Crystal; Symmetry; Case; Method; Remark; Result
MgZn₅O₆; Cm, monoclinic; (001) in-plane biaxial strain of -1.6%; DFT (LDA); -; "hole eff. mass (directional harmonic avg.) 0.564 m₀; strain-induced change in total energy 3.308 meV/atom; average in-plane normal stress (+ tensile, − compressive) -2.917 GPa"
HfNbC₂; P4/mmm, tetragonal; (100) in-plane biaxial strain of -1.6%; PET-MAD-S 1.6 (machine-learned potential); without LO-TO splitting; top zone-centre optical mode 657 1/cm
InGaSb2; P3m1; -1% uniaxial strain along [11-20]; PBE+D3; -; lowest zone-centre optic mode frequency (negative when imaginary) 59.15 1/cm
KYTi2O6; P4/mmm; -; PET-OMAD-S (machine-learned potential); -; V/N 11.4 Å3/atom
Pt₂Ni₂SiGe₃; Pm, monoclinic; -; PET-OMat-S (machine-learned potential); -; V/N 15.0 Å3/atom
AgPbAs; P42/mmc; -; DFT (PBEsol); -; V/N 27.3 Å3/atom
Na₂La₂Si₃O₁₀; I4/mmm, tetragonal; (001) in-plane biaxial strain of -0.8%; DFT (PBEsol); -; calculated E_gap 2.82 eV
Mn₂IrPd; P4/mmm, tetragonal; -; optB86b-vdW; -; maximum site-projected spin moment 3.239 μ_B
Hg₂Cd₂SeSTe₂; Pmm2, orthorhombic; -; PET-OMAD-S (machine-learned potential); -; "Hill shear modulus 12.49 GPa; Hill Young's modulus E_H 34.39 GPa; ν (Hill average) 0.376; polycrystalline longitudinal sound velocity 3.052 km s⁻¹; shear sound speed (polycrystalline) 1.359 km s⁻¹; θ_D^el 146.2 K"
PbZnSSe; P3m1, trigonal; P = 6 GPa; PET-OMat-S (machine-learned potential); -; V/N 25.6 Å3/atom
ordered Si₀.₅Ge₀.₂₅Sn₀.₂₅; P-4m2, tetragonal; (001) in-plane biaxial strain of -1%; PET-MAD-S 1.6 (machine-learned potential); -; "strain-induced change in total energy 1.630 meV/atom; average in-plane normal stress (+ tensile, − compressive) -1.092 GPa"
SnSi₁₁; Cm, monoclinic; -; MACE-MPA-0 (machine-learned potential); -; V/N 21.6 Å3/atom